First-principles data

| Crystal | Case | Functional | Remark | Result |
|---|---|---|---|---|
| two-atom system of uncharged Ru and Bi in free space | lowest electronic state found, head-on collision, vs. center-of-mass energy | scalar-relativistic CCSD(T) | not checked against measurements; lacks spin-orbit coupling, which matters here | closest-approach distance at 1 eV 2.018 Å; closest-approach distance at 3 eV 1.927 Å |
| an isolated pair of neutral V and Co atoms | lowest electronic state found, head-on collision, by centre-of-mass energy | scalar-relativistic CCSD(T) | not checked against measurements; a point of its curve is missing; less sure, as one determinant describes the pair poorly | closest-approach distance at 10 eV 1.265 Å |
| two-atom system of uncharged Lu and Pb in free space | lowest electronic state found, head-on collision, vs. center-of-mass energy | scalar-relativistic MP2 | not checked against measurements; lacks spin-orbit coupling, which matters here | closest-approach distance at 1 eV 2.187 Å; closest-approach distance at 3 eV 2.059 Å; closest-approach distance at 10 eV 1.832 Å; closest-approach distance at 30 eV 1.575 Å; closest-approach distance at 100 eV 1.279 Å |